Calculated properties

At the MACE-MPA-0 (machine-learned potential) level, Eu2STe (P4/mmm) (+1% uniaxial strain along [001]) shows a V/N of 30.7 Å3/atom.
At the SCAN level, CNTi2 (Cm) shows a density of states N(E) averaged over approximately E_F ± 0.4 eV of 0.296 states/eV per atom.
Measurements on unstrained GaN (hexagonal, P63mc) find a refractive index of 2.4. Measurements on unstrained GaN (wurtzite, P63mc) find an electronic permittivity of 5.47 (300 K). At the r²SCAN+D3(BJ)-ATM level, wurtzite GaN (P63mc) (-0.75% biaxial strain in the (0001) plane) shows a lowest zone-centre optic mode frequency (negative when imaginary) of 141.3 cm⁻¹, an ε_∞ (isotropic average) of 5.357 and a direction-averaged n(0) of 2.314.
According to GGA-PBEsol, GaN5Sc3Y (Cm) has a hole effective mass m_h* harmonically averaged over directions of 0.504 mₑ.
At the PET-OMat-S (machine-learned potential) level, Pb4SSeTe2 (C2/m) (+1.5% uniaxial strain along [100]) shows a strain energy E_s of 0.860 meV per atom and a uniaxial tensile stress (negative in compression) of 0.548 GPa.
At the MACE-MPA-0 (machine-learned potential) level, Al2B4N5P (P3m1) (remark: doubtful: it includes the strain energy of another functional's geometry) shows a formation energy from the elements of -0.39 eV per atom.
According to MACE-MPA-0+D3(BJ) (machine-learned potential), CdMgO4Zn2 (Amm2) (-2.4% biaxial strain in the (001) plane) has a V/N of 13.4 Å3/atom.
At the GGA-PBE level, BiCr2O6P (R3) (remark: not the ground state) shows a maximum local spin moment of 2.321 μ_B and a hole effective mass m_h* harmonically averaged over directions of 4.342 mₑ.